{"compound": "uncovered (111) face of aluminum", "system": "W atom (bonded to 6 F, and to Al of the surface) of intact adsorbed WF6, coverage 0.91 × 10¹⁴ cm⁻²", "method": "RPBE ΔSCF on r2SCAN+rVV10 geometries", "remark": "its lab check passed, but had no case like this; partly dissociated, with a bond stretched by over 18%; its calibration, in a metal, may not carry over; at best metastable, as a reacted form is lower; about the mean of a spin-split line; less sure for a transition metal in a compound", "BE(W 4f7/2) relative to the Fermi edge with single-line experimental calibration [eV]": 33.23}